Crystal; System; Theory; Remark; net Bader charge of the carbon atom in the ground state [e]; Q_Bader of C (final state, incl. core-hole charge) [e]; Gain in QTAIM electron population of the adsorbate due to the core hole (exaggerates the charge transfer)
SiO₂(101) (α-cristobalite, single SiOH: 4.9 nm⁻²); "C atom (in CH3O3S; bonded to 3 H and S) of the adsorbed product of the step OH* + MeSO3H → O3SMe* + H2O, surface coverage 0.61 nm⁻²"; r²SCAN on r²SCAN+rVV10 geometries; the product may have lower forms; -0.16; -1.19; 0.08